lithium azide (space group C2/m, No. 12); r2SCAN; mean Bader basin volume (Li): 3.3 Å³; mean Bader basin volume (N): 13.2 Å³
IrCrSe₄ (space group P2₁/c, No. 14); r2SCAN; mean Bader basin volume (Cr): 10.5 Å³; mean Bader basin volume (Ir): 17.2 Å³; mean Bader basin volume (Se): 20.7 Å³
HgBa₂O₂At₂ (space group C2/m, No. 12); r²SCAN+rVV10; mean Bader basin volume (Ba): 26.9 Å³; mean Bader basin volume (Hg): 24.8 Å³; mean Bader basin volume (O): 15.9 Å³; mean Bader basin volume (At): 49.3 Å³
SnPb₂CaBr₈ (space group P2/m, No. 10); r²SCAN+rVV10; mean Bader basin volume (Ca): 14.0 Å³; mean Bader basin volume (Pb): 25.3 Å³; mean Bader basin volume (Sn): 23.6 Å³; mean Bader basin volume (Br): 40.4 Å³
C₁₁H₆As₂Fe₃O₉ (space group Cmc2₁, No. 36); r²SCAN+rVV10; mean Bader basin volume (Fe): 10.0 Å³; mean Bader basin volume (H): 6.6 Å³; mean Bader basin volume (C): 10.6 Å³; mean Bader basin volume (As): 19.8 Å³; mean Bader basin volume (O): 19.7 Å³
CrAg₃Cl₂F₆ (space group C2/m, No. 12); r²SCAN+U; mean Bader basin volume (Ag): 17.4 Å³; mean Bader basin volume (Cr): 6.8 Å³; mean Bader basin volume (Cl): 24.2 Å³; mean Bader basin volume (F): 13.7 Å³
ScNi (space group Pm-3m); r2SCAN; mean Bader basin volume (Sc): 10.8 Å³; mean Bader basin volume (Ni): 20.3 Å³
Pt₄Pd₄W (space group I4/mmm, No. 139); r2SCAN; mean Bader basin volume (W): 12.5 Å³; mean Bader basin volume (Pd): 14.5 Å³; mean Bader basin volume (Pt): 16.3 Å³